First-principles data

| Compound | Case | Theory | Remark | Result |
|---|---|---|---|---|
| Cl-covered Si(001)-2×1, strained by +1.5% in its plane | reaction H(g) + Cl* → HCl(g) (abstraction by a radical) at a surface Si atom, 2.44 nm² cell | rev-vdW-DF2//r2SCAN+rVV10 | not checked against measurements | adsorption energy before reaction (negative if bound) -0.05 eV; reaction energy (from the separated reactants to the separated products) -0.49 eV; reaction energy (from the separated reactants to the adsorbed products, before desorption) -0.63 eV; desorption energy of the gaseous product 0.14 eV |
| OH-terminated amorphous SiO2 (4.1 OH/nm²) | reaction O-H* + Si2Cl6 → O-Si(SiCl3)Cl2* + HCl (first ligand exchange; SiCl3 = trichlorosilyl), periodic surface cell, 1.45 nm² | rev-vdW-DF2//r2SCAN+rVV10 | not checked against measurements; one patch of a glass that a learned potential made | adsorption energy before reaction (negative if bound) -0.70 eV; reaction energy (from the separated reactants to the separated products) -0.49 eV; reaction energy (from the separated reactants to the separated products, at the best site found) -0.60 eV; reaction energy (from the separated reactants to the adsorbed products, before desorption) -0.86 eV; desorption energy of the gaseous product 0.37 eV |